Simulation summary

Cr7SrO12 (space group Im-3, No. 204) / PBEsol / density 5.442 g/cm³ / mean distance to the nearest neighbour 1.963 Å / lattice constant a 7.323 Å / mean distance from the Cr site to its first shell of neighbours 1.940 Å
Na2CsCl3 (space group P-3m1, No. 164) / PBEsol / density 2.900 g/cm³ / mean distance to the nearest neighbour 2.942 Å / lattice constant a 4.199 Å / lattice constant c 10.70 Å / mean distance from the Cs site to its 6 nearest neighbours 3.338 Å
InCu6La2 (space group P-3m1, No. 164) / r2SCAN / density 7.774 g/cm³ / mean distance to the nearest neighbour 2.658 Å / lattice constant a 5.738 Å / lattice constant c 5.797 Å / mean distance from the In site to its 6 nearest neighbours 2.773 Å
BiLa4Mg4As3O2 (space group Amm2, No. 38) / r2SCAN / density 6.176 g/cm³ / mean distance to the nearest neighbour 2.546 Å / lattice constant a 6.136 Å / lattice constant b 6.135 Å / lattice constant c 15.98 Å / mean distance from the As site to its 9 nearest neighbours 3.062 Å
CaAuIn3 (space group I4mm) / r2SCAN / density 7.654 g/cm³ / mean distance to the nearest neighbour 2.862 Å / lattice constant a 4.442 Å / lattice constant c 12.79 Å / mean distance from the In site to its first shell of neighbours 2.995 Å
Hg4Ag (space group I4/m) / r2SCAN / density 13.07 g/cm³ / mean distance from the Hg site to its 12 nearest neighbours 3.209 Å
YAgSi (space group P-62m) / r2SCAN / density 6.228 g/cm³ / mean distance to the nearest neighbour 2.777 Å / lattice constant a 7.040 Å / lattice constant c 4.191 Å / mean distance from the Y site to its 15 nearest neighbours 3.267 Å
Ga3PdPt2LaCa2 (space group Amm2, No. 38) / r2SCAN / density 8.330 g/cm³ / mean distance to the nearest neighbour 2.779 Å / shortest distance from Ca to its first shell of neighbours 2.960 Å / longest distance from Ca to its first shell of neighbours 3.291 Å
Y2P (space group P4/nmm, No. 129) / r2SCAN / density 4.941 g/cm³ / mean distance to the nearest neighbour 2.910 Å / lattice constant a 4.203 Å / lattice constant c 7.945 Å / mean distance from the P site to its 9 nearest neighbours 3.026 Å
In3Pu (space group Pm-3m, No. 221) / PBEsol (remark: not the ground state) / density 10.17 g/cm³ / mean distance to the nearest neighbour 3.239 Å / lattice constant a 4.581 Å / mean distance from the In site to its 12 nearest neighbours 3.239 Å; vs experiment: density = 9.9 g/cm³ (partially ordered AuCu3 type, X-ray), a = 4.607 Å (partially ordered AuCu3 type)
AlMnB (space group Cmmm, No. 65) / r2SCAN / density 4.722 g/cm³ / mean distance to the nearest neighbour 2.050 Å / lattice constant a 2.799 Å / lattice constant c 2.796 Å / mean distance from the Al site to its 10 nearest neighbours 2.663 Å
W3VNb2 (space group P4/mmm, No. 123) / r2SCAN / density 13.61 g/cm³ / mean distance to the nearest neighbour 2.736 Å / lattice constant a 3.180 Å / lattice constant c 9.511 Å / mean distance from the Nb site to its 14 nearest neighbours 2.951 Å
Cu2MgGeTe4 (space group Pmm2, No. 25) / r2SCAN / density 5.338 g/cm³ / mean distance to the nearest neighbour 2.595 Å
In5Au6 (space group C2/m, No. 12) / PBEsol / density 12.95 g/cm³ / mean distance to the nearest neighbour 2.768 Å / lattice constant a 29.03 Å / lattice constant b 4.419 Å / lattice constant c 3.525 Å / β of the conventional cell 95.36 °
LaAuTe2 (space group Pc) / r2SCAN / density 6.464 g/cm³ / mean distance to the nearest neighbour 2.875 Å / lattice constant a 4.863 Å / lattice constant c 7.969 Å / β of the conventional cell 126.8 ° / mean distance from the Te site to its first shell of neighbours 3.015 Å
In4AuCoSr2 (space group Amm2, No. 38) / r2SCAN / density 7.454 g/cm³ / mean distance to the nearest neighbour 2.819 Å / lattice constant b 4.427 Å / mean distance from the Co site to its 9 nearest neighbours 2.906 Å